First-principles data

| Compound | Symmetry | Case | Theory | Remark | Energy of formation [eV] |
|---|---|---|---|---|---|
| monoclinic Sc3AlO6 | C2/m | neutral antisite Al on the Sc sublattice (6-fold site), 40 atoms per supercell, pure elements as reference | hybrid DFT (HSE06) | doubtful: it includes the strain energy of another functional's geometry | 1.38 |
| monoclinic SrPd6In6 | C2/m | neutral Pd self-interstitial, 26 atoms per supercell, pure elements as reference | PET-OMat-S (machine-learned potential) | - | 0.67 |